Simulation summary

Sn3Li2O7 (space group P-1) / r²SCAN+rVV10 / bulk modulus: 75 GPa
AlScCa3SiS8 (space group Pc) / r2SCAN meta-GGA / volume: 24.0 Å³ per atom
BeCd2SiO4 (space group I-42m) / DFT (PBEsol) / energy of formation: -1.78 eV per atom
In2PtPd(20-21) surface (space group P-3m1) / r2SCAN meta-GGA / surface energy: 1.07 J/m²